Compound	Space group	System	Theory	Remark	Result
near-interface Ga vacancy in a pseudomorphic Al0.5Ga0.5N/GaN(0001) heterostructure	-	d = 1.6 Å from interface 1 into Al0.5Ga0.5N, the Ga face (0001) of GaN against Al0.5Ga0.5N, 4-fold N coordination	TASK	one site in one model; the defect moves or rebonds away from this site; a broken-symmetry spin state; the same calculation in HSE06 missed its lab check	U_eff (q = +2) -0.77 eV; U_eff (q = +1) 0.36 eV
a-La2Si2O7	-	reaction Si-O + HBr → Si-Br + H-O of one molecule with one Si-O bond, bare site, one Si–O bond (1.66 Å, Si–O–Si angle 123°) chosen for a low-lying TS, with 4 O around the Si to be attacked and 2 Si around the leaving O	r2SCAN+rVV10	a learned potential made the glass	Bader effective charge of the Si being attacked 3.22 e; Bader charge q(O) of the leaving atom -1.66 e
H3PO4-induced splitting of the Si–N bond in a water-solvated silicon nitride cluster (SiF3-N(SiH3)2)	-	1 extra explicit H2O, etchant concentration 1 mol/L, stepwise via adduct	ωB97M-V/SMD//B3LYP-D4	this method missed its lab check	electronic energy ΔE of the prereaction complex referenced to the free reactants -31.6 kJ mol⁻¹; electronic energy of the first transition state (Si-O bond formation) relative to the separated reactants -32.9 kJ mol⁻¹; electronic energy of adduct IM1 with respect to the separated reactants -49.3 kJ mol⁻¹; second-step (H transfer) transition-state electronic energy relative to the reactants at infinite separation -20.3 kJ mol⁻¹; electronic energy of the second intermediate (adduct) relative to the isolated reactants -54.6 kJ mol⁻¹; TS3 electronic energy (Si-N bond breaks, vs. free reactants) -37.1 kJ mol⁻¹
Ta on Hf's site near the interface of monoclinic HfO2(001) on amorphous SiO2	-	site 1.0 Å inside monoclinic HfO2, counted from interface 2, coordinated to 7 O	DFT (r2SCAN)	one site in one model; one charge is only metastable; the same calculation in HSE06 missed its lab check	(0/-1) charge transition level above the VBM of monoclinic HfO2 4.80 eV
Cl-substituted H/4H-SiC(000-1) (one H atop each outermost C, 3.1 H per nm² replaced)	-	reaction H(surface) + HCl(g) → Cl(surface) + H2(g), surface area of 0.98 nm² per cell	r2SCAN+rVV10	this method missed its lab check on metals; on the hexagonally stacked one of this polytype's two terraces	average reaction energy from zero to this coverage 0.71 eV; mean ΔE_rxn from 1.0 nm⁻² up to this coverage 0.73 eV
amorphous indium gallium zinc oxide with an atomic ratio of In:Ga:Zn = 3:2:1	-	Zn atom (bonded to 4 O at 1.90 to 2.09 Å), quenched structure 6, no defects	LAK on r2SCAN geometries	such values missed their lab check; a learned potential made the glass	⁶⁷Zn NQCC (C_Q) 22.2 MHz
wurtzite GaN	-	Zn_Ga–V_N complex, charge 0, atom: Ga with 3 N at 1.95 to 1.96 Å, 1.9 Å from the defect	r2SCAN ΔSCF	such values missed their lab check, which had only other elements	Ga 2p binding energy shift with respect to the pristine bulk 0.20 eV; initial-state component of the gallium 2p XPS chemical shift, referenced to the defect-free host 0.57 eV; final-state relaxation contribution to the Ga 2p BE shift from the perfect-lattice value -0.37 eV
clean anatase TiO2 (001) slab	-	etch step *OH + *OH → *O + H2O(g) (H2O forming from OH and a neighbouring OH; once the site has reacted with 2 HCl), surface area of 1.28 nm² per cell	r2SCAN+rVV10	the reference surface relaxed to a lower form; the saddle covers only a later part of the step; the surface is metastable, as it has a lower form	O-H separation at the saddle point (bond formed in the reaction) 1.32 Å; O-H separation at the saddle point (bond broken in the reaction) 1.12 Å; O-Ti distance at the transition state, a bond that the reaction breaks, shorter of two 1.97 Å; O-Ti distance at the transition state, a bond that the reaction breaks, longer of two 5.08 Å; ν_imag of the transition state (lower bound) 816 1/cm
elementary step Ru(CO)4* → Ru(CO)3* + CO* on Ru(0001) at an O precoverage of 5.9 nm⁻²	-	in-plane cell area 1.02 nm²	r2SCAN+rVV10//rev-vdW-DF2	the same calculation in rev-vdW-DF2 missed its lab check on clean surfaces' barriers; the layer rearranges into a higher form than its reference, and a lower one may exist; the clean surface's value is doubtful	difference in gas-referenced transition-state energy between the covered and clean surfaces (covered − clean) 1.15 eV
Si0.5Ge0.5(100)-(2×1), with one Cl on each dimer atom	-	C atom (bonded to 3 H and N; C-N 1.49 Å; one of 2 alike) of intact adsorbed Hf(NMe2)4, coverage 0.82 per nm²	PBEsol ΔSCF on r2SCAN+rVV10 geometries	its lab check passed, but had no case like this; one random arrangement of the alloy; at best metastable, as a reacted form is lower	BE(C 1s) relative to E_vac of the surface prior to adsorption (single-line experimental calibration) 290.93 eV
amorphous In-Zn oxide (In:Zn = 1:1)	-	In atom (bonded to 6 O; 3.80 Å from the defect) at an O vacancy holding one H (charge -1; as H on metal; the missing O was bonded to 3 In; nearest metals In at 2.1 Å, In at 2.2 Å, In at 2.3 Å, Zn at 3.1 Å and Zn at 3.2 Å)	LAK on r2SCAN geometries	such values missed their lab check, which had only other elements; a learned potential made the glass; it may ionize in a larger cell; metals trap two of the electrons, and in HSE06 such forms are almost never as stable as charge +1	QCC C_Q for In-115 -74 MHz
amorphous ternary oxide containing gallium and zinc in a mole ratio of 1 to 5	-	Ga atom (bonded to 4 O; 2.58 Å from the defect) at interstitial H (charge +1; as a hydroxyl; nearest metals Zn at 2.3 Å, Zn at 2.4 Å, Zn at 2.4 Å, Ga at 2.6 Å and Zn at 3.1 Å)	DFT (r2SCAN)	not checked against measurements; a learned potential made the glass; includes a lasting rearrangement of the glass; without the cell's charged background, about 0.2 eV higher per unit of positive charge; with the core hole its sign may differ	initial-state Ga 1s core-level binding energy shift relative to the Ga average in the defect-free film -0.27 eV; initial-state Ga 1s core-level binding energy shift relative to the same atom in the defect-free structure 0.47 eV
tetragonal TiAlN2 (titanium aluminum nitride)	No. 141	Cl bound to the Al vacancy, neighbours of Cl: 6 N, 3 Ti, 1 Al, one host Ti hopped from its site into a site of Al, vacancy creation counted, HCl as Cl source with H2 as by-product, removed Al to the pure element	r2SCAN+rVV10 on rescaled r2SCAN geometries	not checked against measurements	E_sol (no ZPE) 7.73 eV; heat of solution with the ZPE correction calculated in r2SCAN 7.75 eV
W2N	I41/amd	Si on N's site	PBEsol on r2SCAN geometries	not checked against measurements; the host's order may not be its lowest	solution energy of Si relative to bulk Si and N2 4.70 eV
Si-I	-	Au_Si–Mn_i complex, charge 0, spin 2, about Cs symmetry, nucleus: Si with 3 Si at 2.33 to 2.38 Å, 1 Au at 2.47 Å and 1 Mn at 2.73 Å, 2.73 Å from the atom with the most spin, mean of 2 alike	hybrid DFT (HSE06)	sensitive to the k-mesh; the isotropic part lacks core polarization	²⁹Si principal hyperfine coupling constant (smallest in magnitude) 13.7 MHz; middle principal silicon-29 HFC value by magnitude 16.2 MHz; silicon-29 hyperfine interaction along the principal axis of strongest coupling 29.1 MHz
AlN(10-10) slab with a single H adsorbed on every top-layer N and a single OH on every top-layer Al	-	band of the symmetric Mo-O stretch of O bonded to Mo (one mode per cell) at the reacting site after the step O-H* + MoO2Cl2 → O-MoO2Cl* + HCl, in-plane cell area of 0.9 nm²	DFT (PBEsol)	the product may have lower forms	average bond length for the stretching mode 1.695 Å
manganese at a Σ3 (112)[1-10] symmetrical tilt grain boundary in face-centered cubic copper	-	replacing Cu, 6.39 solute atoms per nm²	DFT (LDA)	-	magnetic moment at the Mn solute site 3.20 Bohr magnetons
a-CaMgSi2O6	-	reaction Mg-O + HF → Mg-F + H-O of one molecule with one Mg-O bond, single representative site, r(Mg–O) = 1.97 Å, 4 O on the attacked Mg, 1 Si + 2 Mg on the leaving O, angles to the bond 112°/125°	r2SCAN+rVV10	this method missed its lab check on reaction energies; a learned potential made the glass; other bonds change too; the search is unsure in glasses with a metal; the molecule falls apart with no barrier; the attacked bond doesn't fully break	reaction energy ΔE referenced to the isolated molecule and the bare glass, negative if favorable -0.41 eV
low quartz (SiO2)	-	Al_Si–Sn_Si complex, total spin moment of 1 μB in the 0 charge state and 0 μB in the -1 charge state	hybrid DFT (HSE06)	the pair isn't bound at some charges; such values missed their lab check	full width at half maximum of the emission band at 0 K for electron capture at charge 0 0.65 eV
triclinic ordered GeSe0.75S0.25	No. 2	point defect O_S, alloy with an ordered atomic arrangement	DD-RSH-CAM	-	only stable charge state 0.00 e
GaSb-I	-	point defect Ta_Ga, neutral defect with 2 unpaired electrons, concentration 1 × 10²⁰ cm⁻³	r2SCAN + T-matrix and Boltzmann transport	this method missed its lab check; leaves out scattering by the defect's spin or reorientation	average defect scattering rate of 0.5 THz phonons from mass contrast alone 0.054 ns⁻¹; average defect scattering rate of 1 THz phonons from mass contrast alone 2.1 ns⁻¹; average defect scattering rate of 1.5 THz phonons from mass contrast alone 39 ns⁻¹; average defect scattering rate of 2 THz phonons from mass contrast alone 18 ns⁻¹; average defect scattering rate of 3 THz phonons from mass contrast alone 3.6 ns⁻¹
amorphous indium gallium zinc oxide with an atomic ratio of In:Ga:Zn = 3:1:1	-	In atom (neighbours O at 2.14, 2.17, 2.23, 2.26 and 2.35 Å; H at 1.85 Å; nearest metal Zn at 3.11 Å; 1.85 Å from the defect) at interstitial H (charge -1; as H on metal; nearest metals In at 1.8 Å, In at 2.0 Å, Ga at 3.2 Å, Zn at 3.3 Å and Ga at 3.5 Å)	LAK on r2SCAN geometries	such values missed their lab check, which had only other elements; a learned potential made the glass; usually not the lowest form at this charge	QCC C_Q for In-115 129 MHz; EFG tensor asymmetry 0.85
NbAs	I41md	free-standing 0.69 nm thick (100) film, 4 atomic layers, with 2.4 N atoms/nm² adsorbed in an ordered layer on the top face, 300 K, current along [010]	PBEsol on rescaled r2SCAN geometries	not checked against measurements; functionals differ widely on its moments	ballistic conductance per unit width G/W 2.66 G₀/nm; G_ballistic/A 0.300 ×10¹⁵ S/m²; Sharvin conductance per unit area relative to the bulk value 5.52; bulk-normalized conductivity (CRTA, same τ as bulk) 1.80; ratio of majority-spin to total ballistic conductance 43 %; ballistic conductance normalized to the clean-film value in the same crystallographic direction 0.603
solid-to-gas transition of Pt2(CO)2Cl4	-	molecular solid crystallizing in P42/m, primitive cell containing 2 formula units	rev-vdW-DF2	this method missed its lab check on differences between like compounds; this functional's sublimation energies depend on the pseudopotentials	static sublimation energy without vibrational contributions 83.3 kJ mol⁻¹; molar sublimation enthalpy Δ_subH_m(298 K) 78.5 kJ mol⁻¹; energy required to separate the crystal into isolated molecules frozen at their crystal geometry 84.9 kJ mol⁻¹; energy change on relaxing an isolated molecule from its crystal geometry -1.6 kJ mol⁻¹